Simulation summary

Within r²SCAN ΔSCF on HSE06 geometries, a Si atom (bonded to 2 O at 1.62 to 1.65 Å and 2 Si at 2.31 to 2.32 Å; bonded to the added O; 2.5 Å into the Si from the interface) at a regular Si-Si bond with added O (charge 0; 1.5 Å into the Si from the interface) in a stack of structural model 3 of SiO2 on (001)-oriented Si (remark: atoms' shifts narrowly missed their lab check; one small model of the interface; the frozen core made Si's shifts 12% too large in test molecules) is found to have a Si 2p binding energy shift with respect to the same atom without the defect of 0.98 eV. Within HSE06 ΔSCF, a Si atom (bonded to 1 H at 1.60 Å, 1 O at 1.63 Å and 2 Si at 2.33 to 2.34 Å; bonded to the added H; 0.4 Å into the Si0.75Ge0.25 from the interface) at interstitial H (charge +1; 1.4 Å into the Si0.75Ge0.25 from the interface) in a stack of SiO2/Si0.75Ge0.25(110) system with the in-plane lattice parameter fixed to that of Si (remark: atoms' shifts narrowly missed their lab check; one small model of the interface; the frozen core made Si's shifts 12% too large in test molecules) is found to have a Si 2p binding energy shift with respect to the same atom without the defect of 0.96 eV. A Si atom (bonded to 4 N at 1.72 Å; 2.3 Å from the defect's centre; 1.0 Å into the amorphous Si3N4 from the interface) at interstitial H (charge 0; spin moment 1 μB; 0.3 Å into the Si from the interface) in a stack of Si3N4-covered Si(001) was studied in HSE06 ΔSCF (remark: atoms' shifts narrowly missed their lab check; one small model of the interface; the mean of any spin-split line; the H stays a proton, with its electrons on the stack's own atoms; the frozen core made Si's shifts 12% too large in test molecules), where its Si 2p binding energy shift with respect to the same atom without the defect equals 0.02 eV. Within HSE06 ΔSCF, a Si atom (bonded to 3 O at 1.54 to 1.57 Å; 2.4 Å from the defect's centre; 2.3 Å into the amorphous SiO2 from the interface at the Ga face (0001) of GaN) at an O vacancy (charge +2; 0.7 Å into the amorphous SiO2 from the interface at the Ga face (0001) of GaN) in a stack of SiO2/GaN structure with polar interfaces (remark: atoms' shifts narrowly missed their lab check; one small model of the interface; the frozen core made Si's shifts 12% too large in test molecules) is found to have a Si 2p binding energy shift relative to the average inside the defect-free amorphous SiO2 of 1.96 eV. A Si atom (bonded to 1 O at 1.62 Å, 1 F at 1.78 Å, 1 Si at 2.35 Å and 1 Ge at 2.44 Å; bonded to the added F; 0.3 Å into the Si0.75Ge0.25 from the Si0.75Ge0.25/SiO2 interface at the channel's upper face) at an O vacancy with added F (charge +1; at the Si0.75Ge0.25/SiO2 interface at the channel's upper face) in a stack of HfO2/SiO2/Si0.75Ge0.25(001) (channel strained to Si) was studied in HSE06 ΔSCF (remark: atoms' shifts narrowly missed their lab check; one small model of the interface; the alloy is an ordered stand-in; the frozen core made Si's shifts 12% too large in test molecules), where its Si 2p core-level shift relative to the mean binding energy inside defect-free Si0.75Ge0.25 equals 3.06 eV. A Si atom (bonded to 4 C at 1.87 to 1.95 Å; 3.0 Å from the defect's centre; 3.8 Å into the 4H-SiC from the interface) at a Si vacancy (charge -1; spin moment 1 μB; 2.2 Å into the 4H-SiC from the interface) in a stack of heterostructure of SiO2 on 4H-SiC with (11-20) substrate orientation was studied in PBEsol ΔSCF on HSE06 geometries (remark: atoms' shifts narrowly missed their lab check; one small model of the interface; the mean of any spin-split line; includes a wider rearrangement of the stack; atoms move off their sites; the frozen core made Si's shifts 12% too large in test molecules), where its Si 2p binding energy shift with respect to the same atom without the defect equals -0.28 eV. Within HSE06 ΔSCF, a Si atom (bonded to 4 O at 1.60 to 1.65 Å; 3.5 Å from the defect's centre; 4.3 Å into the amorphous SiO2 from the other interface) at interstitial H (charge +1; 6.7 Å into the amorphous SiO2 from the interface) in a stack of m-HfO2(001) on a-SiO2 (remark: atoms' shifts narrowly missed their lab check; one small model of the interface; the frozen core made Si's shifts 12% too large in test molecules) is found to have a Si 2p binding energy shift relative to the average inside the defect-free amorphous SiO2 of 0.80 eV. The complex formed by S on a lattice site and Pt on a lattice site (SSi–PtSi) in c-elemental silicon (charge -2, atom: Si with 1 S at 2.10 Å, 2 Si at 2.34 to 2.35 Å and 1 Pt at 2.41 Å, 2.1 Å from the defect) was studied in PBEsol ΔSCF on r²SCAN geometries (remark: such values missed their lab check; one k-point can split like atoms by about 0.3 eV; the frozen core may make Si's shifts 10 to 20% too large), where its Si 2p XPS chemical shift relative to the defect-free host equals -0.37 eV. A Si atom (bonded to 4 Si at 2.41 to 2.54 Å; 0.8 Å from the defect's centre; 4.0 Å into the Si from the interface) at a Si vacancy (charge -1; spin moment 1 μB; 4.6 Å into the Si from the interface) in a stack of HfO2 on Si(001) was studied in HSE06 ΔSCF (remark: atoms' shifts narrowly missed their lab check; one small model of the interface; the mean of any spin-split line; atoms move off their sites; the frozen core made Si's shifts 12% too large in test molecules), where its Si 2p binding energy minus its mean over interior atoms of the silicon without the defect equals 0.30 eV. A Si atom (bonded to 3 O at 1.61 to 1.65 Å and 1 Si at 2.38 Å; 1.3 Å from the defect's centre; 1.7 Å into the amorphous SiO2 from the SiO2/HfO2 interface nearest the channel's upper face) at an O vacancy (charge 0; 1.6 Å into the amorphous SiO2 from the SiO2/HfO2 interface nearest the channel's upper face) in a stack of film of HfO2 on SiO2-covered Si(001) was studied in r²SCAN ΔSCF on HSE06 geometries (remark: atoms' shifts narrowly missed their lab check; one small model of the interface; the frozen core made Si's shifts 12% too large in test molecules), where its Si 2p binding energy shift with respect to the same atom without the defect equals -0.46 eV. Within r²SCAN ΔSCF, the complex formed by a Si dopant on a Zr site and a Ca dopant on a Zr site (SiZr–CaZr) in monoclinic zirconium(IV) oxide (charge -2, atom: Si with 4 O at 1.62 to 1.70 Å, part of the defect) (remark: such values missed their lab check; the frozen core may make Si's shifts 10 to 20% too large) is found to have a Si 2p XPS chemical shift vs. Si on the Zr site (q = 0) of -0.66 eV, a Si 2p initial-state CLS vs. Si_Zr (q = 0) of -0.70 eV and a core-hole screening contribution to the Si 2p binding-energy shift with respect to substitutional Si_Zr with charge 0 of 0.04 eV. The complex formed by a Si dopant on a Hf site and an In dopant on a Hf site (SiHf–InHf) in monoclinic hafnium(IV) oxide (charge -1, atom: Si with 4 O at 1.63 to 1.71 Å, part of the defect) was studied in HSE06 ΔSCF on r²SCAN geometries (remark: such values missed their lab check; the frozen core may make Si's shifts 10 to 20% too large), where its Si 2p XPS chemical shift vs. Si on the Hf site (q = 0) equals -0.33 eV.